{"compound": "Ir₂SnP", "space_group": "P2₁/c", "method": "r2SCAN", "calculated band gap including spin-orbit coupling [eV]": 0.00}
{"compound": "Ba2YS3", "space_group": "C2/m", "method": "r2SCAN+rVV10", "imaginary part of the interband dielectric function at 3 eV": 0.36, "imaginary part of the interband dielectric function at 5 eV": 3.7}
{"compound": "VSe₂O₆", "space_group": "P4cc", "method": "r2SCAN+U", "modulus of rigidity [GPa]": 27.7, "elastic modulus (E) [GPa]": 67.1, "Poisson's ratio σ": 0.21, "volumetric mass density [g cm⁻³]": 4.07, "bulk modulus −V(∂P/∂V) [GPa]": 35.6, "universal anisotropic index": 0.98}
{"compound": "Nb₆MoFe", "space_group": "I4/mmm", "method": "r2SCAN", "magnon bandwidth W [meV]": 106}
{"compound": "NiCu₂Al₆", "space_group": "Immm", "method": "r2SCAN", "real part of the relative permittivity at 633 nm": -5.8, "imaginary permittivity ε″ at 633 nm": 3.0}
{"compound": "CuV₃(PO₄)₄", "space_group": "Pm", "method": "r2SCAN+U", "C46 [GPa]": 14.0}
{"compound": "C₅H₈Cu₂N₄", "space_group": "Pna2₁", "method": "r2SCAN+rVV10", "energy above the hull (EAH) [meV atom⁻¹]": 208, "cohesion energy [eV atom⁻¹]": 4.46, "volumetric mass density [g cm⁻³]": 2.16}
{"compound": "KF·4H₂O", "space_group": "P2₁/c", "method": "r2SCAN+rVV10", "Bader partial charge averaged over K sites [e]": 0.89, "Bader partial charge averaged over O sites [e]": -1.27, "Bader partial charge averaged over H sites [e]": 0.62, "Bader partial charge averaged over F sites [e]": -0.82}
{"compound": "La₄ScPd₁₅", "space_group": "P4/mmm", "method": "r2SCAN", "Bader partial charge averaged over La sites [e]": 1.47, "Bader partial charge averaged over Sc sites [e]": 1.67, "Bader partial charge averaged over Pd sites [e]": -0.50}
{"compound": "LaMgCuP₂", "space_group": "P3m1", "method": "r2SCAN shifted to the HSE06 gap", "long-wavelength limit of the optical refractive index n∞": 3.35, "optical dielectric constant": 11.2, "589 nm refractive index": 4.74, "birefringence in the long-wavelength limit": 0.047, "birefringence at a wavelength of 589 nm": 0.665, "E_onset (direct absorption, α = 1/μm) [eV]": 1.83}
{"compound": "Sc3CuAu2In3", "space_group": "P-62m", "method": "r2SCAN", "modulus of rigidity [GPa]": 57.5, "elastic modulus (E) [GPa]": 145, "Poisson's ratio σ": 0.26, "volumetric mass density [g cm⁻³]": 8.83, "bulk modulus −V(∂P/∂V) [GPa]": 101, "universal anisotropic index": 0.45}
{"compound": "BaNi₃Ge₂", "space_group": "P6₃/mmc", "method": "r2SCAN", "5p orbital population per Ba atom (occupied states)": 5.9, "barium 5p band centre (filled states only, Fermi level at zero) [eV]": -13.73, "3d orbital population per Ni atom (occupied states)": 8.9, "nickel 3d band centre (filled states only, Fermi level at zero) [eV]": -1.87, "4s orbital population per Ge atom (occupied states)": 1.6, "germanium 4s band centre (filled states only, Fermi level at zero) [eV]": -8.92}
{"compound": "Y₃Ag₄InS₈", "space_group": "R-3m", "method": "HSE06", "calculated band gap including spin-orbit coupling [eV]": 0.65}
{"compound": "Li₆CaI₈", "space_group": "Fm-3m", "method": "r2SCAN", "r2SCAN Eg w/o SOC [eV]": 4.78}
{"compound": "CaCuGe₂O₆", "space_group": "C2/c", "method": "r2SCAN", "me* (14° from a*) [m_e]": 4.7, "electron mass parallel to the b-axis [m_e]": 5.4, "electron effective mass at 14° from the c axis [m_e]": 11}
{"compound": "C₁₃H₉NO₄", "space_group": "P-1", "method": "r2SCAN+rVV10", "bulk modulus K [GPa]": 16}
{"compound": "Ba3SrCa2S6", "space_group": "C2/m", "method": "r2SCAN+rVV10 shifted to the HSE06 gap", "real part of the refractive index for E ∥ a at 589 nm": 2.21, "index of refraction for b-polarized light (589 nm)": 2.21, "index of refraction at 589 nm for light polarized perpendicular to the ab-plane": 2.22}
{"compound": "SrYIn₆", "space_group": "P4/mmm", "method": "r2SCAN", "bare plasma frequency ωpl [eV]": 5.84, "vF,rms [×10⁵ m/s]": 8.44, "ρ0λ product [×10⁻¹⁶ Ω m²]": 13.0, "plasma frequency along the direction where it is lowest [eV]": 5.74, "ωp,max [eV]": 6.04, "ρλ along the most favorable axis [×10⁻¹⁶ Ω m²]": 12.4}
{"compound": "Li₃YBr₄Cl₂", "space_group": "C2", "method": "r2SCAN+rVV10", "hole mass 2° off [101] [m_e]": 0.53, "hole mass 2° off [10−1] [m_e]": 2.9, "hole effective mass along the b axis [m_e]": 11}
{"compound": "CsRbK₂Sb₂O₅", "space_group": "Cm", "method": "r2SCAN", "hole mass 4° off [10−1] [m_e]": 2.3, "hole mass 11° off [101] [m_e]": 4.4, "hole effective mass along the b axis [m_e]": 10}
{"compound": "KTl₂MoF₆", "space_group": "Fm-3m", "method": "HSE06", "calculated Eg (direct) [eV]": 2.33}
{"compound": "Cs₅Bi₂At", "space_group": "I4/mcm", "method": "r2SCAN+rVV10", "main component Vzz of the EFG tensor at Bi [×10²¹ V/m²]": 103, "ηQ(Bi)": 0.14, "Bi quadrupolar coupling constant CQ (absolute value) [MHz]": 1055, "highest zero-field quadrupole resonance frequency of the Bi nuclei [MHz]": 176, "main component Vzz of the EFG tensor at At [×10²¹ V/m²]": -4.73, "ηQ(At)": 0.00}
{"compound": "LiPb₂BiSe₄", "space_group": "P2/m", "method": "r2SCAN+rVV10", "hole effective mass mh* at 13° from the (001) normal [m_e]": 0.38, "hole effective mass along the b axis [m_e]": 0.80, "effective hole mass along a direction 13° from the a axis [m_e]": 0.81}
{"compound": "Sr₂ZnGa₅", "space_group": "Cmcm", "method": "r2SCAN", "calculated bandgap [eV]": 0.00}
{"compound": "YSc2ZnO", "space_group": "P4/mmm", "method": "r2SCAN", "O quadrupolar coupling constant CQ (absolute value) [MHz]": 0.586, "highest zero-field quadrupole resonance frequency of the O nuclei [MHz]": 0.176}
{"compound": "Rb₃Np₂O₅F₂", "space_group": "I4/mmm", "method": "r2SCAN", "saturation magnetization [T]": 0.27}
{"compound": "Y₃IrGa₃Ge₂", "space_group": "P-62m", "method": "r2SCAN", "partial DOS of Y 4d states at EF per eV and Y atom": 0.39, "partial DOS of Ir 5d states at EF per eV and Ir atom": 0.16, "partial DOS of Ga 4s states at EF per eV and Ga atom": 0.013, "partial DOS of Ga 4p states at EF per eV and Ga atom": 0.12, "partial DOS of Ge 4s states at EF per eV and Ge atom": 0.013, "partial DOS of Ge 4p states at EF per eV and Ge atom": 0.077}
{"compound": "Fr₂KPdF₆", "space_group": "I4/mmm", "method": "r2SCAN", "total magnetic moment per atom [μB per atom]": 0.00}
{"compound": "CaCuScTeSe₂", "space_group": "Cmcm", "method": "HSE06", "calculated bandgap [eV]": 1.07}
{"compound": "CoPt4Be", "space_group": "P4/mmm", "method": "r2SCAN", "3d orbital population per Co atom (occupied states)": 7.6, "cobalt 3d band centre (filled states only, Fermi level at zero) [eV]": -2.86, "5d orbital population per Pt atom (occupied states)": 9.0, "platinum 5d band centre (filled states only, Fermi level at zero) [eV]": -3.52}
{"compound": "La₂Ag₃Ga₅", "space_group": "Ibam", "method": "r2SCAN", "R at λ = 450 nm [%]": 50, "R at λ = 550 nm [%]": 53, "R at λ = 633 nm [%]": 56, "R at λ = 650 nm [%]": 56}
{"compound": "La(SH)₂Br", "space_group": "P2₁/m", "method": "r2SCAN", "electron density-of-states effective mass [m_e]": 1.6, "electron effective density of states (Nc) at 300 K [per cm³]": 5e+19, "spacing of the two lowest CBs [eV]": 0.13, "valence-band hole effective mass [m_e]": 0.95, "mh* (DOS) [m_e]": 0.95, "effective DOS Nv (T = 300 K) [per cm³]": 2.3e+19}